DFT results

r2SCAN+rVV10 run on Sr3GeH2 (Cmcm) finished: density-of-states mass of conduction electrons = 0.36 mₑ, N_C (300 K) = 5.4e+18 cm^-3, splitting between the lowest and second-lowest conduction bands = 0.63 eV, effective hole mass = 1.1 mₑ, density of states effective mass of holes = 1.7 mₑ, effective DOS N_v (T = 300 K) = 5.6e+19 cm^-3
r²SCAN run on hexagonal B1 Na1 O4 Si1 (No. 173) finished: density-of-states mass of conduction electrons = 0.53 mₑ, N_C (300 K) = 9.6e+18 cm^-3, splitting between the lowest and second-lowest conduction bands = 2.12 eV, effective hole mass = 2.7 mₑ, density of states effective mass of holes = 3.2 mₑ, effective DOS N_v (T = 300 K) = 1.4e+20 cm^-3
r2SCAN+rVV10 run on triclinic C20H20N4O18Tb2 (No. 2) finished: density-of-states mass of conduction electrons = 17 mₑ, N_C (300 K) = 1.7e+21 cm^-3, splitting between the lowest and second-lowest conduction bands = 0.41 eV, effective hole mass = 17 mₑ, hole eff. mass (in-plane) = 13 mₑ, density of states effective mass of holes = 9.5 mₑ
r²SCAN run on LiLa3B2O8 (P-3m1) finished: density-of-states mass of conduction electrons = 3.4 mₑ, N_C (300 K) = 1.6e+20 cm^-3, splitting between the lowest and second-lowest conduction bands = 0.00 eV, effective hole mass = 2.9 mₑ, density of states effective mass of holes = 5.1 mₑ, effective DOS N_v (T = 300 K) = 2.9e+20 cm^-3
r²SCAN run on cubic Ir1 Sc1 Zn4 (No. 216) finished: density-of-states mass of conduction electrons = 4.6 mₑ, N_C (300 K) = 2.5e+20 cm^-3, splitting between the lowest and second-lowest conduction bands = 0.17 eV, effective hole mass = 0.19 mₑ, density of states effective mass of holes = 0.63 mₑ, effective DOS N_v (T = 300 K) = 1.3e+19 cm^-3
r²SCAN run on KMgPO4·H2O (Pmn21) finished: density-of-states mass of conduction electrons = 0.48 mₑ, N_C (300 K) = 8.3e+18 cm^-3, splitting between the lowest and second-lowest conduction bands = 1.93 eV, effective hole mass = 18 mₑ, density of states effective mass of holes = 29 mₑ, effective DOS N_v (T = 300 K) = 4e+21 cm^-3
r²SCAN run on Ra2CaCu2HgO6 (P4/mmm) finished: density-of-states mass of conduction electrons = 2.1 mₑ, N_C (300 K) = 7.7e+19 cm^-3, energy difference from the first conduction band to the next with the same spin = 0.00 eV, effective hole mass = 0.48 mₑ, density of states effective mass of holes = 2.7 mₑ, effective DOS N_v (T = 300 K) = 1.1e+20 cm^-3
r2SCAN+U+rVV10 run on tetragonal Ag1 Cl4 Co1 Tl1 (No. 82) finished: density-of-states mass of conduction electrons = 15 mₑ, N_C (300 K) = 1.4e+21 cm^-3, energy difference from the first conduction band to the next with the same spin = 0.00 eV, energy separation to the opposite-spin conduction band minimum = 1.36 eV, effective hole mass = 3.3 mₑ, density of states effective mass of holes = 2.1 mₑ
r²SCAN run on triclinic B2 Cl1 O4 Yb1 (No. 2) finished: density-of-states mass of conduction electrons = 12 mₑ, N_C (300 K) = 1e+21 cm^-3, energy difference from the first conduction band to the next with the same spin = 0.00 eV, effective hole mass = 3.2 mₑ, density of states effective mass of holes = 6.0 mₑ, effective DOS N_v (T = 300 K) = 3.7e+20 cm^-3
r2SCAN+U run on monoclinic Bi2 Co1 Ga1 O6 (No. 8) finished: density-of-states mass of conduction electrons = 1.2 mₑ, N_C (300 K) = 3.3e+19 cm^-3, energy difference from the first conduction band to the next with the same spin = 0.11 eV, effective hole mass = 1.2 mₑ, density of states effective mass of holes = 1.4 mₑ, effective DOS N_v (T = 300 K) = 4.2e+19 cm^-3
r2SCAN+rVV10 run on triclinic C15H12ClNO5 (No. 2) finished: density-of-states mass of conduction electrons = 5.4 mₑ, N_C (300 K) = 3.1e+20 cm^-3, splitting between the lowest and second-lowest conduction bands = 0.05 eV, effective hole mass = 11 mₑ, density of states effective mass of holes = 13 mₑ, effective DOS N_v (T = 300 K) = 1.2e+21 cm^-3
r2SCAN+U run on monoclinic Lu3 O10 U2 (No. 12) finished: density-of-states mass of conduction electrons = 3.4 mₑ, N_C (300 K) = 1.5e+20 cm^-3, energy difference from the first conduction band to the next with the same spin = 0.55 eV, energy separation to the opposite-spin conduction band minimum = 0.94 eV, effective hole mass = 8.5 mₑ, density of states effective mass of holes = 12 mₑ
r²SCAN run on cubic O1 S3 Zn4 (No. 215) finished: density-of-states mass of conduction electrons = 0.20 mₑ, N_C (300 K) = 2.3e+18 cm^-3, splitting between the lowest and second-lowest conduction bands = 2.11 eV, effective hole mass = 0.95 mₑ, density of states effective mass of holes = 2.7 mₑ, effective DOS N_v (T = 300 K) = 1.1e+20 cm^-3
r2SCAN+rVV10 run on hexagonal Fr1 I3 Mg1 (No. 194) finished: density-of-states mass of conduction electrons = 0.73 mₑ, N_C (300 K) = 1.6e+19 cm^-3, splitting between the lowest and second-lowest conduction bands = 0.52 eV, effective hole mass = 1.1 mₑ, density of states effective mass of holes = 1.0 mₑ, effective DOS N_v (T = 300 K) = 2.6e+19 cm^-3
r2SCAN+U run on V4OF11 (P1) finished: density-of-states mass of conduction electrons = 6.5 mₑ, N_C (300 K) = 4.1e+20 cm^-3, energy difference from the first conduction band to the next with the same spin = 0.24 eV, energy separation to the opposite-spin conduction band minimum = 1.08 eV, effective hole mass = 8.5 mₑ, density of states effective mass of holes = 6.6 mₑ
r2SCAN+rVV10 run on hexagonal As1 Ba3 N1 (No. 194) finished: density-of-states mass of conduction electrons = 0.75 mₑ, N_C (300 K) = 1.6e+19 cm^-3, splitting between the lowest and second-lowest conduction bands = 0.00 eV, effective hole mass = 0.37 mₑ, density of states effective mass of holes = 0.38 mₑ, effective DOS N_v (T = 300 K) = 5.8e+18 cm^-3
r2SCAN+rVV10 run on monoclinic H1 Rb2 Sb1 Zn1 (No. 11) finished: density-of-states mass of conduction electrons = 1.5 mₑ, N_C (300 K) = 4.4e+19 cm^-3, splitting between the lowest and second-lowest conduction bands = 0.10 eV, effective hole mass = 1.1 mₑ, density of states effective mass of holes = 6.5 mₑ, effective DOS N_v (T = 300 K) = 4.2e+20 cm^-3
r2SCAN+U run on triclinic Fr2CuCr4O14·2H2O (No. 2) finished: density-of-states mass of conduction electrons = 12 mₑ, N_C (300 K) = 1.1e+21 cm^-3, energy difference from the first conduction band to the next with the same spin = 0.59 eV, energy separation to the opposite-spin conduction band minimum = 0.62 eV, density of states effective mass of holes = 11 mₑ, effective DOS N_v (T = 300 K) = 9.6e+20 cm^-3
r2SCAN+U run on monoclinic Cd2 Ni2 O6 Pb1 (No. 12) finished: density-of-states mass of conduction electrons = 0.26 mₑ, N_C (300 K) = 3.3e+18 cm^-3, energy difference from the first conduction band to the next with the same spin = 2.00 eV, effective hole mass = 2.8 mₑ, density of states effective mass of holes = 11 mₑ, effective DOS N_v (T = 300 K) = 8.6e+20 cm^-3
r2SCAN+U run on BiFeIn2O6 (R3) finished: density-of-states mass of conduction electrons = 13 mₑ, N_C (300 K) = 1.1e+21 cm^-3, energy difference from the first conduction band to the next with the same spin = 0.01 eV, effective hole mass = 2.8 mₑ, density of states effective mass of holes = 3.3 mₑ, effective DOS N_v (T = 300 K) = 1.5e+20 cm^-3
r²SCAN run on orthorhombic Ca1 Li4 O8 Si2 Sr1 (No. 57) finished: density-of-states mass of conduction electrons = 0.61 mₑ, N_C (300 K) = 1.2e+19 cm^-3, splitting between the lowest and second-lowest conduction bands = 0.42 eV, effective hole mass = 3.8 mₑ, density of states effective mass of holes = 3.3 mₑ, effective DOS N_v (T = 300 K) = 1.5e+20 cm^-3
r²SCAN run on monoclinic C2 Nd1 O6 Rb1 (No. 15) finished: density-of-states mass of conduction electrons = 1.3 mₑ, N_C (300 K) = 3.9e+19 cm^-3, splitting between the lowest and second-lowest conduction bands = 0.25 eV, effective hole mass = 5.5 mₑ, density of states effective mass of holes = 7.7 mₑ, effective DOS N_v (T = 300 K) = 5.4e+20 cm^-3
r²SCAN run on Dy2Hf2Mo7O28 (C2/c) finished: density-of-states mass of conduction electrons = 7.2 mₑ, N_C (300 K) = 4.8e+20 cm^-3, splitting between the lowest and second-lowest conduction bands = 0.00 eV, effective hole mass = 15 mₑ, density of states effective mass of holes = 9.6 mₑ, effective DOS N_v (T = 300 K) = 7.4e+20 cm^-3
r²SCAN run on tetragonal Na1 Nd1 O4 Ti1 (No. 129) finished: density-of-states mass of conduction electrons = 2.4 mₑ, N_C (300 K) = 9.1e+19 cm^-3, splitting between the lowest and second-lowest conduction bands = 0.00 eV, effective hole mass = 4.8 mₑ, density of states effective mass of holes = 12 mₑ, effective DOS N_v (T = 300 K) = 1e+21 cm^-3